{"formula": "monoclinic Sn₃Ge₄Si₅", "sg": "Pm", "xc": "TASK", "computed largest spacing between adjacent energy levels near the Fermi level [eV]": 0.214, "computed energy separation between the highest filled and lowest empty states [eV]": 0.214}
{"formula": "rhombohedral Sc₂Zn₃O₆", "sg": "R3m", "case": "Vac(Zn)⁰ (site 3 of 3), 44-site supercell", "xc": "r2SCAN+rVV10", "computed largest spacing between adjacent energy levels near the Fermi level [eV]": 2.578, "computed energy separation between the highest filled and lowest empty states [eV]": 0.000}
{"formula": "monoclinic ZrCl₂I₂", "sg": "P2/c", "xc": "MGGAC", "computed largest spacing between adjacent energy levels near the Fermi level [eV]": 2.623, "computed energy separation between the highest filled and lowest empty states [eV]": 2.623}
{"formula": "cubic CaSiO₃ perovskite", "sg": "Pm-3m", "case": "Pd(Ca), substitution level 1/8", "xc": "DFT-HSE06", "remark": "doubtful: the cell's symmetry or starting geometry may have kept it from a lower structure", "computed largest spacing between adjacent energy levels near the Fermi level [eV]": 3.868, "computed energy separation between the highest filled and lowest empty states [eV]": 1.585}
{"formula": "orthorhombic Na₅MoNO₄", "sg": "Cmcm", "case": "As(N), substitution level 1/4", "xc": "DFT-HSE06", "computed largest spacing between adjacent energy levels near the Fermi level [eV]": 2.942, "computed energy separation between the highest filled and lowest empty states [eV]": 2.942}
{"formula": "monoclinic TlAlI₄", "sg": "P2₁/c", "xc": "DD-r2SCANH", "computed largest spacing between adjacent energy levels near the Fermi level [eV]": 5.489, "computed energy separation between the highest filled and lowest empty states [eV]": 5.489}
{"formula": "GeSi2C3", "sg": "Cm", "case": "neutral Ge-on-C antisite (site 1 of 3), 54-atom cell", "xc": "DFT-HSE06", "computed largest spacing between adjacent energy levels near the Fermi level [eV]": 0.988, "computed energy separation between the highest filled and lowest empty states [eV]": 0.988}
{"formula": "Cs3ReO4", "sg": "Imm2", "case": "As substituting for O (5-fold site), 6.25% As", "xc": "HSEsol", "remark": "doubtful", "computed largest spacing between adjacent energy levels near the Fermi level [eV]": 1.304}
{"formula": "alpha-PbO2-type GeO₂", "sg": "Pbcn", "expt.": "GeO2 (rutile, P42/mnm): band gap 4.68 eV", "xc": "WC", "computed largest spacing between adjacent energy levels near the Fermi level [eV]": 1.832, "computed energy separation between the highest filled and lowest empty states [eV]": 1.832}
{"formula": "orthorhombic Ag₃PSe₄", "sg": "Pmn2₁", "case": "Au(Ag) (site 2 of 2), substitution level 1/12", "xc": "DFT-PBEsol", "computed largest spacing between adjacent energy levels near the Fermi level [eV]": 0.445, "computed energy separation between the highest filled and lowest empty states [eV]": 0.445}
{"formula": "orthorhombic Ba₂MgP₂", "sg": "Cmc2₁", "case": "Vac(Ba)⁰ (9-fold site), 30-site supercell", "xc": "DFT-r2SCAN", "remark": "doubtful: the moment doesn't fit the electron count, so bands are partly filled on this k-mesh", "computed largest spacing between adjacent energy levels near the Fermi level [eV]": 1.317, "computed energy separation between the highest filled and lowest empty states [eV]": 0.000}
{"formula": "Ga3P2As", "sg": "P3m1", "case": "neutral Ga interstitial, 48-atom cell", "xc": "DFT-HSE06", "computed largest spacing between adjacent energy levels near the Fermi level [eV]": 1.217, "computed energy separation between the highest filled and lowest empty states [eV]": 0.000}